With r2SCAN+rVV10, we obtain for SrTlPSe₄ (P2₁/m) a NN P–Se separation of 2.19 angstrom, a NN Sr–Se separation of 3.09 angstrom and a NN Tl–Se separation of 3.26 angstrom.